Computed values

Task: estimate the transition-state theory on r2SCAN+rVV10 result for the ligand transfer F* + SiCl4 → Cl* + SiFCl3, which hands Cl to a top Al atom (originally bonded to 5 F; already with 1 Cl in place of as many F) on α-AlF₃(011̄2) at its fivefold-coordinated site (1.92 nm² surface cell) (remark: this method missed its lab check on barriers; other bonds change too; the barrier may be largely the molecule's release from another site).
Answer: lg(r/s⁻¹) per free surface site at 150 °C, starting from the gas at a pressure of 1 Torr 1.9, lg(r/s⁻¹) per free surface site at 250 °C, starting from the gas at a pressure of 1 Torr 1.6, lg(r/s⁻¹) per free surface site at 350 °C, starting from the gas at a pressure of 1 Torr 1.4, log10 of the surface reaction rate constant in s⁻¹ at 150 °C, from the adsorbed state 5.9, log10 of the surface reaction rate constant in s⁻¹ at 250 °C, from the adsorbed state 7.0 and log10 of the surface reaction rate constant in s⁻¹ at 350 °C, from the adsorbed state 7.8